GGA-PBEsol run on α-cristobalite SiO2(101) with 4.9 single silanols per nm², band of the umbrella of CH3 bonded to In (2 modes per cell) at the reacting site after the step O-SiMe3* + InMe3 → O-InMe2* + SiMe4 (earlier: SiMe3(NMe2) binds at O-H and loses NMe2 as HNMe2), 1.6 nm² cell (remark: not checked against measurements; another conformer than in r2SCAN+rVV10; the product may have lower forms; rough, from few k-points) finished: infrared intensity (per cell, summed over both in-plane directions) = 1.5 km/mol
r²SCAN run on hexagonal La2O3 in P-3m1, Ge on La's site next to interstitial H, charge +2 finished: Bader charge of La (one atom 4.0 Å from the defect's centre) = 2.10 e, Bader charge of La (one atom 4.6 Å from the defect's centre) = 2.11 e, Bader charge of La (mean over 2 atoms 4.7 Å from the defect's centre) = 2.12 e
PBEsol on HSE06 geometries run on wurtzite AlN in P6_3mc, complex formed by a substitutional Ca impurity at the Al site and a substitutional Zr impurity at the Al site, charge -1, spin 1/2, about Cs symmetry, nucleus: Al with 4 N at 1.89 to 1.90 Å, 5.29 Å from the atom with the most spin finished: quadrupole coupling eQVzz/h of ²⁷Al = 2.01 MHz, net spin on the atom (in its Voronoi cell) = 0.003 electrons
r²SCAN run on amorphous 3:2:1 indium-gallium-zinc oxide, O atom (bonded to 1 In, 1 Ga and 1 Zn; 2.86 Å from the defect) at an O vacancy (charge 0; the missing O was bonded to 3 In; nearest metals In at 1.7 Å, In at 2.0 Å, In at 2.3 Å, Ga at 3.0 Å and Ga at 3.5 Å) (remark: such values missed their lab check; a learned potential made the glass) finished: quadrupole coupling C_Q of ¹⁷O = 3.22 MHz, field-gradient asymmetry η = 0.73